Relaxed structures from a DFT study of gaseous MnCp(CO)(SMe2); name: carbonyl(cyclopentadienyl)(dimethyl sulfide)manganese

They can include metastable forms and fragments. An ion may have rearranged or come apart. Learned potentials proposed many of the starting structures.

The neutral form of MnCp(CO)(SMe2) (8 C, 11 H, 1 Mn, 1 O and 1 S atoms, triplet), relaxed in ωB97X-D3(BJ):
22
pbc="F F F"
Mn -0.094 0.128 -0.784
C 1.244 -1.591 -0.504
C 2.032 -0.398 -0.527
C 1.887 0.2 -1.809
C 0.963 -0.574 -2.553
C 0.576 -1.703 -1.749
H 1.165 -2.286 0.334
H 2.687 -0.047 0.271
H 2.358 1.127 -2.139
H 0.636 -0.38 -3.574
H -0.088 -2.508 -2.061
C -1.668 0.418 -1.561
O -2.681 0.565 -2.111
C -2.246 1.111 1.608
S -0.523 1.273 1.127
C 0.257 0.47 2.532
H -2.523 0.053 1.708
H -2.426 1.645 2.552
H -2.847 1.565 0.809
H -0.059 -0.581 2.602
H 0.009 1.005 3.46
H 1.341 0.509 2.368

The cation of MnCp(CO)(SMe2) (8 C, 11 H, 1 Mn, 1 O and 1 S atoms, charge +1, sextet), relaxed in ωB97X-D3(BJ):
22
pbc="F F F"
Mn -0.163 0.381 -0.789
C 1.964 -0.514 -0.915
C 1.43 -0.485 -2.238
C 0.295 -1.342 -2.272
C 0.13 -1.908 -0.972
C 1.173 -1.411 -0.14
H 2.861 0.007 -0.576
H 1.841 0.072 -3.081
H -0.319 -1.561 -3.147
H -0.628 -2.639 -0.685
H 1.35 -1.686 0.901
C -1.036 1.937 -2.406
O -1.387 2.598 -3.239
C -1.916 -0.135 2.005
S -1.183 1.322 1.242
C 0.244 1.6 2.304
H -1.198 -0.966 2.042
H -2.251 0.128 3.017
H -2.789 -0.421 1.403
H 0.897 0.717 2.33
H -0.111 1.844 3.314
H 0.794 2.462 1.902

The anion of MnCp(CO)(SMe2) (8 C, 11 H, 1 Mn, 1 O and 1 S atoms, charge -1, quartet), relaxed in ωB97X-D3(BJ):
22
pbc="F F F"
Mn -0.446 -0.317 -1.723
C 1.577 -0.288 -0.258
C 1.75 0.634 -1.324
C 1.694 -0.088 -2.552
C 1.49 -1.466 -2.238
C 1.421 -1.584 -0.819
H 1.538 -0.041 0.805
H 1.888 1.712 -1.22
H 1.826 0.331 -3.552
H 1.437 -2.287 -2.956
H 1.262 -2.508 -0.26
C -2.052 0.054 -1.057
O -3.1 0.318 -0.519
C -0.939 1.942 1.688
S -0.518 0.751 2.969
C -1.32 -0.707 2.284
H -0.567 1.602 0.709
H -2.028 2.07 1.614
H -0.467 2.897 1.961
H -0.927 -0.927 1.28
H -2.406 -0.554 2.201
H -1.113 -1.545 2.965

The neutral form of Mn(CO)(SMe2) (3 C, 6 H, 1 Mn, 1 O and 1 S atoms, quartet), relaxed in ωB97X-D3(BJ):
12
pbc="F F F"
Mn -0.879 -1.051 -1.4
C -0.954 -1.57 -3.111
O -0.989 -1.902 -4.234
C 1.117 -0.579 1.256
S -0.586 -0.238 0.769
C -0.515 1.562 0.675
H 1.222 -1.661 1.339
H 1.818 -0.205 0.509
H 1.319 -0.122 2.225
H -0.276 1.971 1.658
H 0.225 1.884 -0.057
H -1.501 1.911 0.37

The cation of Mn(CO)(SMe2) (3 C, 6 H, 1 Mn, 1 O and 1 S atoms, charge +1, quintet), relaxed in ωB97X-D3(BJ):
12
pbc="F F F"
Mn -0.795 -0.963 -1.51
C -0.975 -1.571 -3.383
O -1.069 -1.913 -4.452
C 1.115 -0.626 1.307
S -0.534 -0.208 0.706
C -0.501 1.595 0.742
H 1.202 -1.713 1.302
H 1.887 -0.182 0.68
H 1.205 -0.267 2.332
H -0.38 1.913 1.777
H 0.309 1.986 0.128
H -1.462 1.95 0.371

The anion of Mn(CO)(SMe2) (3 C, 6 H, 1 Mn, 1 O and 1 S atoms, charge -1, quintet), relaxed in ωB97X-D3(BJ):
12
pbc="F F F"
Mn -0.516 -0.464 -0.983
C -1.442 -1.184 -2.567
O -2.016 -1.582 -3.511
C 1.592 -0.645 1.495
S 1.187 -1.719 0.079
C -0.915 1.439 -0.11
H 2.638 -0.787 1.779
H 1.438 0.407 1.249
H 0.967 -0.886 2.358
H -1.129 1.343 0.964
H -0.041 2.103 -0.193
H -1.763 1.974 -0.56

The neutral form of MnCp(SMe2) (7 C, 11 H, 1 Mn and 1 S atoms, quintet), relaxed in ωB97X-D3(BJ):
20
pbc="F F F"
Mn 0.075 -0.402 -0.385
C 0.673 -2.02 1.193
C -0.746 -1.991 1.121
C -1.129 -2.392 -0.188
C 0.054 -2.673 -0.924
C 1.168 -2.44 -0.072
H 1.276 -1.787 2.071
H -1.424 -1.728 1.935
H -2.151 -2.496 -0.553
H 0.099 -3.022 -1.956
H 2.217 -2.585 -0.334
C 1.347 2.627 0.027
S 0.159 1.824 -1.061
C -1.368 2.576 -0.473
H 2.336 2.214 -0.21
H 1.116 2.422 1.081
H 1.346 3.71 -0.165
H -1.338 3.66 -0.66
H -1.519 2.374 0.596
H -2.192 2.129 -1.044

The cation of MnCp(SMe2) (7 C, 11 H, 1 Mn and 1 S atoms, charge +1, sextet), relaxed in ωB97X-D3(BJ):
20
pbc="F F F"
Mn -0.508 -0.346 -0.12
C -0.839 -2.553 -0.568
C 0.495 -2.395 -0.086
C 0.425 -1.915 1.255
C -0.952 -1.775 1.601
C -1.733 -2.171 0.475
H -1.125 -2.936 -1.549
H 1.407 -2.638 -0.634
H 1.274 -1.726 1.913
H -1.341 -1.461 2.571
H -2.822 -2.208 0.431
C 1.166 2.019 -1.807
S -0.357 1.936 -0.848
C 0.082 2.865 0.632
H 1.011 1.435 -2.724
H 2.019 1.62 -1.241
H 1.345 3.068 -2.078
H 0.268 3.908 0.342
H 0.968 2.441 1.124
H -0.782 2.832 1.31

The anion of MnCp(SMe2) (7 C, 11 H, 1 Mn and 1 S atoms, charge -1, sextet), relaxed in ωB97X-D3(BJ):
20
pbc="F F F"
Mn -0.208 -0.315 2.246
C 0.597 -2.75 1.273
C -0.811 -2.726 1.085
C -1.101 -1.774 0.069
C 0.127 -1.213 -0.373
C 1.176 -1.815 0.372
H 1.139 -3.371 1.991
H -1.543 -3.323 1.633
H -2.096 -1.521 -0.307
H 0.245 -0.468 -1.164
H 2.242 -1.598 0.27
C 1.385 2.402 -0.63
S 0.174 2.471 -1.957
C -1.327 2.244 -0.994
H 2.381 2.479 -1.089
H 1.307 1.453 -0.081
H 1.246 3.235 0.075
H -1.476 3.077 -0.291
H -1.288 1.302 -0.428
H -2.17 2.211 -1.7
